First-principles data

At the r²SCAN+DMFT at 300 K with a fixed double counting, paramagnetic, with an assumed rate for phonons level, L11 CoPt (double counting: fixed, bands: r2scan, kelvin: 300) shows a DMFT-calculated dc resistivity in the PM phase at 300 K of 18 μΩ·cm.

According to r2SCAN, TiTa2O4N2(1 2 1) surface (P-1) has a surface energy per unit area of 1.31 J m⁻².